DFT results

Calculations on monoclinic Ga₂Y₄O₉ (P2₁/c) (start: r²SCAN) with G0W0 from r2SCAN yield a least direct gap by G0W0 from r2SCAN of 6.07 eV and an excess of the least direct gap over the band gap by G0W0 from r2SCAN of 0.00 eV.

With r2SCAN+rVV10, we obtain for zinc-blende GaP (F-43m) a Fröhlich coupling α of the electrons of 0.18, a binding of the electrons' large polaron of 9.0 meV, a mass of the electrons' large polaron of 0.323 mₑ, a Fröhlich coupling α of the holes of 0.21, a binding of the holes' large polaron of 10.3 meV and a mass of the holes' large polaron of 0.447 mₑ.

Calculations on tetragonal ordered CdSe₀.₂S₀.₈ (I-4m2) with the study of doping limits (r2SCAN+rVV10, against HSE06's band edges) yield a n-type doping limit below the conduction-band bottom of -0.80 eV and a p-type doping limit above the valence-band top of -0.07 eV.

Calculations on cubic Ni₃Nb₃C (Fd-3m) with r²SCAN yield a shear modulus of 110 GPa and a Young's modulus of 283 GPa.

With r²SCAN, we obtain for CuGaGeTe4 (I-4) a bulk modulus of 36 GPa.

Calculations on the H interstitial in tetragonal GaNi₄La₂Si₃ (P-4m2) with r²SCAN yield a change of the cell's net moment with one H atom added of 0.00 μB.

With r²SCAN, we obtain for the monoclinic CrNi₂Se₄ (101) surface (Cm) a surface energy of 0.37 J/m².

With the study of doping limits (r2SCAN, against HSE06's band edges), we obtain for monoclinic Ca₅P₈ (C2/m) a n-type doping limit below the conduction-band bottom of -0.23 eV and a p-type doping limit above the valence-band top of -0.08 eV.

With r²SCAN, we obtain for the (11-1) surface of Ag2InGaO4 (P2/m) a surface energy of 0.71 J/m².

With r²SCAN, we obtain for orthorhombic NiRb₂As₂ (Cmcm) a formation energy of -0.52 eV per atom.

Calculations on the triclinic CaAs₂P (100) surface (P-1) with r²SCAN yield a surface energy of 0.42 J/m².

With r2SCAN+D4, we obtain for the trigonal Li₂TeCl₆ (11-23) surface (P-31m) a surface energy of 0.17 J/m².

Calculations on the Co interstitial in andalusite-type Al₂GeO₅ with r²SCAN (remark: with one Ge atom pushed out of its site, with the framework broken) yield a binding energy of one added Co atom of -3.07 eV.

With r2SCAN+D4, we obtain for HgAs2 (P-3m1) a density of 7.09 g/cm³ and an energy above competing phases of 24 meV/atom.

Calculations on cubic ordered Ba₀.₇₅Sr₀.₂₅O (Pm-3m) with r²SCAN yield a depth of the self-trapped hole's level of 1.07 eV, a hole self-trapping energy of 0.45 eV and a depth of the level of a hole self-trapped on O of 1.07 eV.

Calculations on orthorhombic Au₃Hf (Pmmn) with r2SCAN+rVV10 yield a magnetic moment of 0.00 μB per atom.

Calculations on the orthorhombic AlHo₃C₃ (201) surface (Pnma) with r2SCAN+D4 yield a surface energy of 1.58 J/m².

With r²SCAN, we obtain for CaAl12 (I4/mmm) a formation energy of -0.04 eV per atom.

With HSE06, we obtain for triclinic Gd₄CaO₇ (P-1) (remark: the magnetic order is undecided) a largest atomic moment of 6.88 μB, a magnetisation of 0.23 T and a lead of parallel spins over the best other order of -2 meV per magnetic atom.

Calculations on tetragonal MoAl₂O₆ (P4₂/mnm) with r²SCAN yield a volume of 9.6 Å³ per atom.

Calculations on trigonal ZnSb₄Te₇ (P-3m1) with vdW-DF3-opt2 yield a volume of 30.9 Å³ per atom.

Calculations on orthorhombic Cd₂MgS₃ (Cmc2₁) with a fit to the RPA's screening (on r2SCAN's bands) yield an inverse range of the screening of 1.22 Å⁻¹.

Calculations on the (100) surface of Mn5Co3 (Cmmm) with RPBE yield an adsorption energy of OH by RPBE of -0.84 eV.

With r²SCAN, we obtain for tetragonal GaAu₅Ag (P4/mmm) a density of 15.33 g/cm³, an energy above competing phases of 13 meV/atom, a cohesive energy of 3.35 eV/atom and a states at Fermi level of 0.29 per eV per atom.